{"formula": "ordered W0.5Mo0.5Se1.5Te0.5", "sg": "P3m1, trigonal", "case": "-4.5% strain along [1-100], no Poisson relaxation", "xc": "revTPSS", "calculated minimum direct band gap [eV]": 0.905}
{"formula": "ordered Si0.5Ge0.5", "sg": "Imm2, orthorhombic", "xc": "GW (G₀W₀@PBE)", "calculated minimum direct band gap [eV]": 1.589}